{"compound": "tetragonal Pt2Cu", "space_group": "I4/mmm", "method": "r2SCAN+rVV10", "density of states within about 0.2 eV of the Fermi level [states/eV per atom]": 1.125, "mean Fermi velocity [10⁵ m/s]": 3.727}
{"compound": "tetragonal Co4HfZrSi4", "space_group": "P4/mmm", "system": "+2.4% uniaxial strain along [110]", "method": "DFT-LDA", "density of states within about 0.2 eV of the Fermi level [states/eV per atom]": 0.613}
{"compound": "cubic MnNi3", "space_group": "Pm-3m", "method": "DFT (PBE)", "density of states within about 0.2 eV of the Fermi level [states/eV per atom]": 1.106, "mean Fermi velocity [10⁵ m/s]": 2.425, "spin polarisation near the Fermi level [%]": 14.99, "largest spin moment on one atom [μB]": 2.902, "measured": "ordered moment 3.2 μB (for Mn, ordered alloy)"}
{"compound": "NbW2Mo", "space_group": "Imm2", "system": "+5.4% shear strain between [001] and [100]", "method": "DFT (PBE)", "density of states within about 0.2 eV of the Fermi level [states/eV per atom]": 0.441, "energy relative to the unstrained cell [meV/atom]": 15.79, "shear stress [GPa]": 5.700}
{"compound": "orthorhombic Au2PbPBi", "space_group": "Amm2", "method": "r2SCAN meta-GGA", "density of states within about 0.2 eV of the Fermi level [states/eV per atom]": 0.407}
{"compound": "CdSnS2", "space_group": "P4mm", "method": "DFT-LDA", "remark": "doubtful", "density of states within about 0.2 eV of the Fermi level [states/eV per atom]": 0.158}
{"compound": "rock-salt NbC", "system": "at 3 GPa", "method": "DFT (PBEsol)", "density of states within about 0.2 eV of the Fermi level [states/eV per atom]": 0.356, "mean Fermi velocity [10⁵ m/s]": 8.268}
{"compound": "tetragonal Ca2FeMoBi4", "space_group": "P-4m2", "system": "at 4.5 GPa", "method": "DFT (PBEsol)", "density of states within about 0.2 eV of the Fermi level [states/eV per atom]": 0.653, "spin polarisation near the Fermi level [%]": -16.77, "largest spin moment on one atom [μB]": 2.522}
{"compound": "trigonal HfZrN2", "space_group": "P-3m1", "method": "DFT (PBEsol)", "density of states within about 0.2 eV of the Fermi level [states/eV per atom]": 0.277}
{"compound": "HfAuGa", "space_group": "P-6m2", "method": "revPBE", "density of states within about 0.2 eV of the Fermi level [states/eV per atom]": 0.498}
{"compound": "hexagonal Ru6AgNi", "space_group": "P-6m2", "system": "on the lattice of Co6AgNi", "method": "DFT-LDA", "density of states within about 0.2 eV of the Fermi level [states/eV per atom]": 1.200}
{"compound": "monoclinic SiGe7", "space_group": "Cm", "system": "-1% biaxial strain in the (010) plane", "method": "GFN1-xTB (tight binding)", "density of states within about 0.2 eV of the Fermi level [states/eV per atom]": 0.047, "energy relative to the unstrained cell [meV/atom]": 2.039, "mean in-plane stress, positive in tension [GPa]": -1.299}
{"compound": "A15 V3Ge", "space_group": "Pm-3n", "system": "on the lattice of V3Si", "method": "r2SCAN meta-GGA", "density of states within about 0.2 eV of the Fermi level [states/eV per atom]": 1.228, "spin polarisation near the Fermi level [%]": -21.24, "largest spin moment on one atom [μB]": 0.151}
{"compound": "rhombohedral InGaNAs", "space_group": "R3m", "system": "+1% biaxial strain in the (11-20) plane", "method": "DFT-LDA", "density of states within about 0.2 eV of the Fermi level [states/eV per atom]": 0.311, "energy relative to the unstrained cell [meV/atom]": 1.503, "mean in-plane stress, positive in tension [GPa]": 1.201}
{"compound": "monoclinic Ir3Te5Se", "space_group": "Cm", "system": "-0.8% biaxial strain in the (010) plane", "method": "LAK", "density of states within about 0.2 eV of the Fermi level [states/eV per atom]": 0.184, "energy relative to the unstrained cell [meV/atom]": 1.838, "mean in-plane stress, positive in tension [GPa]": -1.489}
{"compound": "hexagonal NbWSe4", "space_group": "P-6m2", "system": "+3.6% biaxial strain in the (0001) plane, other dimensions held", "method": "rev-vdW-DF2", "density of states within about 0.2 eV of the Fermi level [states/eV per atom]": 0.511, "energy relative to the unstrained cell [meV/atom]": 33.60, "mean in-plane stress, positive in tension [GPa]": 6.400}
{"compound": "TaMoSeTe3", "system": "isolated sheet, +1% uniaxial strain in its plane, at right angles to a shortest lattice vector", "method": "LDA+SOC", "density of states within about 0.2 eV of the Fermi level [states/eV per atom]": 0.723}
{"compound": "Pt7Au", "space_group": "Fm-3m", "method": "DFT (PBEsol)", "density of states within about 0.2 eV of the Fermi level [states/eV per atom]": 1.506, "shear modulus (Hill average) [GPa]": 65.04, "Young's modulus (Hill average) [GPa]": 180.7, "elastic constant C11 [GPa]": 327.4, "elastic constant C12 [GPa]": 244.8, "elastic constant C44 [GPa]": 88.20}
{"compound": "TiMo", "space_group": "Pm-3m", "method": "r2SCAN meta-GGA", "density of states within about 0.2 eV of the Fermi level [states/eV per atom]": 1.728, "mean Fermi velocity [10⁵ m/s]": 4.232, "energy relative to the Cmmm structure [meV/atom]": 61.29}
{"compound": "tetragonal W4N3", "space_group": "I4/mmm", "system": "on the lattice of Nb4N3", "method": "DFT (PBEsol)", "density of states within about 0.2 eV of the Fermi level [states/eV per atom]": 0.850}
{"compound": "HfZr3", "space_group": "P-6m2", "method": "DFT-LDA", "density of states within about 0.2 eV of the Fermi level [states/eV per atom]": 0.990, "mean Fermi velocity [10⁵ m/s]": 3.104}
{"compound": "C15 ZrZn2", "space_group": "Fd-3m", "method": "RPBE", "density of states within about 0.2 eV of the Fermi level [states/eV per atom]": 1.324, "shear modulus (Hill average) [GPa]": 61.45, "Young's modulus (Hill average) [GPa]": 153.8, "elastic constant C11 [GPa]": 182.0, "elastic constant C12 [GPa]": 63.92, "elastic constant C44 [GPa]": 63.10}
{"compound": "orthorhombic AgCu5Pb2", "space_group": "Amm2", "method": "DFT (PBE)", "density of states within about 0.2 eV of the Fermi level [states/eV per atom]": 0.306}
{"compound": "tetragonal NaLiSc2Te4", "space_group": "P4/mmm", "method": "r2SCAN meta-GGA", "remark": "doubtful", "density of states within about 0.2 eV of the Fermi level [states/eV per atom]": 0.082}
{"compound": "Pb5C3Ge2", "space_group": "P3m1", "system": "at 1.5 GPa", "method": "DFT-LDA", "density of states within about 0.2 eV of the Fermi level [states/eV per atom]": 0.291}
{"compound": "trigonal PtSeTe", "space_group": "P3m1", "method": "SCAN", "density of states within about 0.2 eV of the Fermi level [states/eV per atom]": 0.287}
{"compound": "orthorhombic Ti2PdCu", "space_group": "Pmm2", "method": "DFT-LDA", "density of states within about 0.2 eV of the Fermi level [states/eV per atom]": 1.061, "mean Fermi velocity [10⁵ m/s]": 2.504}
{"compound": "Sn2ZnO3", "space_group": "Immm", "method": "DFT (PBE)", "density of states within about 0.2 eV of the Fermi level [states/eV per atom]": 0.131}
{"compound": "tetragonal ZrVCoSi2", "space_group": "I-4m2", "method": "DFT (PBEsol)", "density of states within about 0.2 eV of the Fermi level [states/eV per atom]": 0.726, "spin polarisation near the Fermi level [%]": 4.08, "largest spin moment on one atom [μB]": 0.876}
{"compound": "orthorhombic NbV", "space_group": "Cmmm", "system": "+0.75% shear strain between [100] and [001]", "method": "DFT (PBE)", "density of states within about 0.2 eV of the Fermi level [states/eV per atom]": 1.604, "mean Fermi velocity [10⁵ m/s]": 3.991, "energy relative to the unstrained cell [meV/atom]": 0.002, "shear stress [GPa]": 0.018}
{"compound": "B2 ScCd", "space_group": "Pm-3m", "method": "rev-vdW-DF2", "density of states within about 0.2 eV of the Fermi level [states/eV per atom]": 1.081, "mean Fermi velocity [10⁵ m/s]": 3.243, "shear modulus (Hill average) [GPa]": 32.57, "Young's modulus (Hill average) [GPa]": 84.70, "elastic constant C11 [GPa]": 88.06, "elastic constant C12 [GPa]": 61.95}
{"compound": "trigonal TiS2", "space_group": "P-3m1", "system": "+1% biaxial strain in the (0001) plane", "method": "r2SCAN meta-GGA", "remark": "doubtful", "density of states within about 0.2 eV of the Fermi level [states/eV per atom]": 0.075}